{"compound": "Ag2Au6Si", "space_group": "P-62m", "method": "r2SCAN meta-GGA", "imaginary part of the interband dielectric function at 0.5 eV": 103, "imaginary part of the interband dielectric function at 0.75 eV": 73, "imaginary part of the interband dielectric function at 1 eV": 49, "imaginary part of the interband dielectric function at 1.25 eV": 36, "imaginary part of the interband dielectric function at 1.5 eV": 31, "imaginary part of the interband dielectric function at 2 eV": 13}
{"compound": "TaCrB", "space_group": "Pnma", "method": "r2SCAN meta-GGA", "imaginary part of the interband dielectric function at 0.5 eV": 72, "imaginary part of the interband dielectric function at 0.75 eV": 50, "imaginary part of the interband dielectric function at 1 eV": 38, "imaginary part of the interband dielectric function at 1.25 eV": 30, "imaginary part of the interband dielectric function at 1.5 eV": 28, "imaginary part of the interband dielectric function at 2 eV": 23}
{"compound": "Pt₂Cu₃", "space_group": "C2/m", "method": "r2SCAN meta-GGA", "imaginary part of the interband dielectric function at 0.5 eV": 64, "imaginary part of the interband dielectric function at 0.75 eV": 48, "imaginary part of the interband dielectric function at 1 eV": 37, "imaginary part of the interband dielectric function at 1.25 eV": 33, "imaginary part of the interband dielectric function at 1.5 eV": 35, "imaginary part of the interband dielectric function at 2 eV": 21}
{"compound": "PdPt₂Bi₂", "space_group": "R3̄m", "method": "r2SCAN meta-GGA", "imaginary part of the interband dielectric function at 3 eV": 12, "imaginary part of the interband dielectric function at 5 eV": 6.9}
{"compound": "Ba₅Si₆", "space_group": "Cmmm", "method": "r2SCAN meta-GGA", "imaginary part of the interband dielectric function at 3 eV": 14, "imaginary part of the interband dielectric function at 5 eV": 6.2}
{"compound": "V₅Cr₄Pd", "space_group": "P4/mmm", "method": "r2SCAN meta-GGA", "imaginary part of the interband dielectric function at 0.5 eV": 86, "imaginary part of the interband dielectric function at 0.75 eV": 44, "imaginary part of the interband dielectric function at 1 eV": 35, "imaginary part of the interband dielectric function at 1.25 eV": 26, "imaginary part of the interband dielectric function at 1.5 eV": 21, "imaginary part of the interband dielectric function at 2 eV": 23}
{"compound": "ZrW₆Mo₅", "space_group": "Immm", "method": "r2SCAN meta-GGA", "imaginary part of the interband dielectric function at 3 eV": 22, "imaginary part of the interband dielectric function at 5 eV": 22}
{"compound": "Y₅Rh₄Cu", "space_group": "P4/mmm", "method": "r2SCAN meta-GGA", "imaginary part of the interband dielectric function at 0.5 eV": 63, "imaginary part of the interband dielectric function at 0.75 eV": 50, "imaginary part of the interband dielectric function at 1 eV": 36, "imaginary part of the interband dielectric function at 1.25 eV": 22, "imaginary part of the interband dielectric function at 1.5 eV": 15, "imaginary part of the interband dielectric function at 2 eV": 8.5}
{"compound": "Ti₂VIr", "space_group": "P4/mmm", "method": "r2SCAN meta-GGA", "imaginary part of the interband dielectric function at 3 eV": 20, "imaginary part of the interband dielectric function at 5 eV": 12}
{"compound": "BaAuGa", "space_group": "P213", "method": "r2SCAN meta-GGA", "imaginary part of the interband dielectric function at 0.5 eV": 37, "imaginary part of the interband dielectric function at 0.75 eV": 27, "imaginary part of the interband dielectric function at 1 eV": 27, "imaginary part of the interband dielectric function at 1.25 eV": 33, "imaginary part of the interband dielectric function at 1.5 eV": 25, "imaginary part of the interband dielectric function at 2 eV": 15}
{"compound": "La₅Ge₃P", "space_group": "P6₃/mcm", "method": "r2SCAN meta-GGA", "imaginary part of the interband dielectric function at 3 eV": 13, "imaginary part of the interband dielectric function at 5 eV": 9.7}
{"compound": "La₂NiAl", "space_group": "R3m", "method": "r2SCAN meta-GGA", "imaginary part of the interband dielectric function at 0.5 eV": 84, "imaginary part of the interband dielectric function at 0.75 eV": 51, "imaginary part of the interband dielectric function at 1 eV": 32, "imaginary part of the interband dielectric function at 1.25 eV": 31, "imaginary part of the interband dielectric function at 1.5 eV": 26, "imaginary part of the interband dielectric function at 2 eV": 23}
{"compound": "Sc₂CoIn₈", "space_group": "P4/mmm", "method": "r2SCAN meta-GGA", "imaginary part of the interband dielectric function at 3 eV": 16, "imaginary part of the interband dielectric function at 5 eV": 8.1}
{"compound": "MgNiRh4In2", "space_group": "P4/mmm", "method": "r2SCAN meta-GGA", "imaginary part of the interband dielectric function at 3 eV": 11, "imaginary part of the interband dielectric function at 5 eV": 6.7}
{"compound": "ThNi₂Ge₂", "space_group": "I4/mmm", "method": "r2SCAN meta-GGA", "imaginary part of the interband dielectric function at 3 eV": 9.3, "imaginary part of the interband dielectric function at 5 eV": 13}
{"compound": "Ba₃Pd₂Sb₃", "space_group": "Cmcm", "method": "r2SCAN+rVV10", "imaginary part of the interband dielectric function at 3 eV": 8.4, "imaginary part of the interband dielectric function at 5 eV": 6.7}